LDA predicts that trigonal CdMg2O4Zn (space group P3m1, no. 156) has a theoretical smallest direct gap of 0.960 eV.